When a neutral Al vacancy (next to 4 As) in ordered In₀.₅Al₀.₅P₀.₅As₀.₅ in Pmm2 (32-atom host supercell) is calculated with WC, the highest spin magnetic moment among all atomic sites is 0.268 μB.